Simulation summary

When the reaction Hf(CH3O)(MeCp)2(CH3)* → Hf(CH3O)(MeCp)2(CH2)* + H* on Si-terminated HfSi(210) (axes b < c < a) is calculated with optB88-vdW//rev-vdW-DF2 (remark: the same calculation in rev-vdW-DF2 missed its lab check), the activation barrier from the adsorbed reactant is 1.38 eV and the energy of the transition state relative to the gas-phase reactant is -0.67 eV.
We ran RPBE//rev-vdW-DF2 on cyclo[CH(SiI2)CHCHCHCH](ads) → cyclo[CH(SiI)CHCHCHCH](ads) + I(ads) on Si-terminated C49-phase TiSi2(021) (axis convention a < c < b) (remark: the top lies below the separated reactants or products) and found that its activation barrier from the adsorbed reactant is -0.09 eV.
When the decomposition of CH3CH2OH* into CH2CH2OH* and H* over Ru(0001) with MeCp preadsorbed at 1.9 × 10¹⁴ cm⁻² (1.59 nm² cell) is calculated with RPBE//rev-vdW-DF2 (remark: the reactant is unbound in this method, so this means little), the activation barrier from the adsorbed reactant is 1.16 eV.
When the reaction SiCH3* → CH3* + Si* on Pt(111) is calculated with RPBE//rev-vdW-DF2, the activation barrier from the adsorbed reactant is 1.82 eV.
When the dissociation of adsorbed Si2H6 into 2 adsorbed SiH3 on Mo(110) with 1.7 preadsorbed (CH3)3CN per nm² (1.75 nm² cell) is calculated with r2SCAN+rVV10//rev-vdW-DF2 (remark: the same calculation in rev-vdW-DF2 missed its lab check on clean surfaces' barriers; an adsorbed state may be short-lived; only a state on top of the layer, and a chemisorbed one may have been missed; it may split as it lands; the path may rise further; only an estimate, as no saddle converged; further bonds break past the saddle), the activation barrier from the adsorbed reactant is 0.35 eV.
We ran RPBE//rev-vdW-DF2 on the reaction EtCpH* → (EtCp)* + H* on Si-terminated NiSi2(111) precovered with 13.0 Si per nm² (1.15 nm² cell, EtCpH: 1-ethylcyclopentadiene) (remark: the surface itself rearranges; the barrier may be too high, as the path starts above the reactants' lowest state) and found that its activation barrier from the adsorbed reactant is 1.21 eV.
When the reaction Ru(acac)2(CO)2* → Ru(acac)2(CO)* + CO* on Al-terminated RuAl(100) precovered with 22.3 Ru per nm² (1.61 nm² cell, acac: acetylacetonate) is calculated with optB88-vdW//rev-vdW-DF2 (remark: the same calculation in rev-vdW-DF2 missed its lab check on clean surfaces' barriers; the program warned about an electronic state; the search may have missed a lower arrangement of the layer), the activation barrier from the adsorbed reactant is 1.23 eV and the energy of the transition state relative to the gas-phase reactant is -3.94 eV.
When the reaction CHC* → CH* + C* on Rh(100) is calculated with rev-vdW-DF2 (remark: this method missed its lab check), the activation barrier from the adsorbed reactant is 1.13 eV.
We ran r2SCAN+rVV10//rev-vdW-DF2 on the reaction Al(Me-amd)(CH3)* → Al(Me-amd)* + CH3* on Al-terminated NiAl(100) (Me-amd: N,N'-dimethylacetamidinate) (remark: the same calculation in rev-vdW-DF2 missed its lab check; the barrier may be too low, as DFT didn't follow the whole path) and found that its activation barrier from the adsorbed reactant is 1.05 eV.
We ran RPBE//rev-vdW-DF2 on the reaction SiN(CH2CH(CH3)(O))(CH3)2* → dmap* + Si* on Ni(111) (dmap: 1-dimethylamino-2-propoxide) and found that its activation barrier from the adsorbed reactant is 0.18 eV.
We ran rev-vdW-DF2 on the surface reaction SiHCl3* → SiCl3* + H* on silicon-terminated CoSi2(111) precovered with 3.4 acac/nm² (1.49 nm² cell, acac: acetylacetonate) (remark: this method missed its lab check on clean surfaces' barriers; the layer rearranges into a lower form than its reference; the layer has a lower arrangement that the search missed; counts from the reactant's rearranged layer; the barrier may be too low, as DFT didn't follow the whole path; a lower path may have been missed) and found that its activation barrier from the adsorbed reactant is 2.14 eV.
We ran r2SCAN+rVV10//rev-vdW-DF2 on the reaction NiCp(NO)* → Ni(Cp)* + NO* on Ni/Si-terminated NiSi(111) precovered with 4.3 I per nm² (1.16 nm² cell) (remark: the same calculation in rev-vdW-DF2 missed its lab check on clean surfaces' barriers; the layer rearranges into a higher form than its reference, and a lower one may exist; a lower path, on which other bonds change too, may exist) and found that its activation barrier from the adsorbed reactant is 0.53 eV, its energy of the transition state relative to the gas-phase reactant is -1.87 eV and its energy of the transition state less that on the clean surface, both relative to the gas is 1.04 eV.